First-principles data

magnesium zinc tungsten nitride (Mg₃Zn₃W₂N₈) (space group Pm) ((001)-plane biaxial strain: -1.5%) was studied in HSE06@PBE, where its computed bandgap energy equals 4.36 eV.
Zn4Te3S (space group Cm) was studied in HSE06@PBE, where its computed bandgap energy equals 1.47 eV.
In₈Se₇S (space group P3m1) was studied in r2SCAN+D3(BJ), where its computed bandgap energy equals 0.68 eV.
Within PBE0@PBE, AgLiTaNbO₆ (space group R3) (+2% strain applied along the [0001] axis) is found to have a computed bandgap energy of 4.99 eV.
Within PBE+D3(BJ), In₂Ga₂SSe₃ (space group P3m1) ((0001)-plane biaxial strain: -1%) is found to have a computed bandgap energy of 0.71 eV.
Within GW (G0W0@PBE), WMoSe2Te2 (space group P3m1) is found to have a computed bandgap energy of 0.95 eV.
delafossite CuAlO2 (space group R-3m) was studied in GW (G0W0@PBE), where its computed bandgap energy equals 2.99 eV.
titanium palladium silicide (Ti₃PdSi₄) (space group Pm) was studied in PBEsol+SOC, where its computed bandgap energy equals 0.00 eV.